alpha-NaFeO2-type KBiSe2 by r²SCAN => bulk modulus 36 GPa
YZrPb (P4/nmm, #129) by r²SCAN => bulk modulus 75 GPa
Hf3GeN2 (P63/mmc) by r²SCAN => bulk modulus 207 GPa
Li4Ni3MnFe2W2O16 (Cm, #8) by r2SCAN+U => bulk modulus 130 GPa